Simulation summary

DFT (PBEsol) gives BiSb3 (space group R3m) a mean density of states in a window of roughly ±0.4 eV centred on EF of 0.242 states/eV per atom.
DFT (PBEsol) gives Al3Ag (space group Pm-3m) a mean density of states in a window of roughly ±0.4 eV centred on EF of 0.398 states/eV per atom.
DFT (r2SCAN) gives ordered Ba0.5Sr0.5NbO3 (space group P4/mmm) a mean density of states in a window of roughly ±0.4 eV centred on EF of 0.247 states/eV per atom.
DFT (PBEsol) gives tungsten substituting for titanium (WTi) in C54-titanium disilicide (1 in 12) a mean density of states in a window of roughly ±0.4 eV centred on EF of 0.320 states/eV per atom.
DFT (PBE) gives a neutral C interstitial in Ta2WMoP4 (space group Amm2) (24-atom cell) a mean density of states in a window of roughly ±0.4 eV centred on EF of 0.327 states/eV per atom.
DFT (PBEsol) predicts that Ta3Mo (space group Fm-3m) has a mean density of states in a window of roughly ±0.4 eV centred on EF of 1.021 states/eV per atom, an orientationally averaged unscreened plasma frequency of 8.463 eV, a direction-averaged ρλ of 4.915 10⁻¹⁶ Ω m² and an alloy formation energy referenced to the Im-3m phases of molybdenum and tantalum of -69.81 meV/atom.
DFT (PBE) gives neutral ruthenium on the titanium site (RuTi) in TiNbRu2 (space group P4/mmm) (32-atom cell) a mean density of states in a window of roughly ±0.4 eV centred on EF of 0.871 states/eV per atom.
DFT (PBEsol) predicts that ordered Hf0.4Zr0.6N (space group Immm) has a mean density of states in a window of roughly ±0.4 eV centred on EF of 0.300 states/eV per atom.